When acetic acid adsorbed on Cu(100), with half a layer of Cl in fourfold hollows (c(2×2)) (associative (non-dissociative) adsorption at 0.99 nm⁻²) is calculated with r2SCAN+rVV10, the shortest nonbonded distance from adsorbate H to surface Cl is 2.75 Å, the largest change in C-O bond length on adsorption is -0.005 Å, the largest change in C-H bond length on adsorption is -0.002 Å and the largest change in O-H bond length on adsorption is 0.002 Å.